Within r2SCAN+rVV10, the etch step I(g) → I (on its neighbour Ge), with the surface's Ge-Ge (the named bond) parted, which frees GeI3 (the first reaction of I• near the Ge-Ge back bond of (*Ge)GeI3) on Ge(111) covered by 1 ML H (one per top Ge atom) (1.25 nm² cell) is found to have a Ge-I distance at the transition state (a bond that the reaction forms) of 3.39 Å and a lower bound on the transition state's imaginary frequency of 39 cm-1.